At the r2SCAN ΔSCF on r2SCAN+rVV10 geometries level, a surface Ta atom (bonded to 5 N, and to O of the adsorbate; 0.1 Å below the adsorbate-free surface's top heavy atom; Ta-N 1.96 to 2.35 Å, Ta-adsorbate O 1.94 Å) beside reacted O3 (split into 3 × O (on Ta)) on bare cubic TaN(100), distorted (coverage 0.65 per nm²) (remark: its lab check passed, but had no case like this; the thin slab distorts; the surface is metastable, as it has a lower form; the slab is probably too thin, so it may be 0.4 eV off; other products may be lower) shows a Ta 4f7/2 CLS relative to the substrate component of 0.53 eV, an initial-state contribution to the Ta 4f7/2 core-level shift relative to the substrate peak of 0.35 eV and a Ta 4f7/2 final-state shift vs. the substrate line of 0.18 eV.